Computed values

formula, space group, system, method, calculated minimum direct energy gap [eV]
Al8P7As, F-43m, on the lattice of Ga8P7As, AM05, 1.325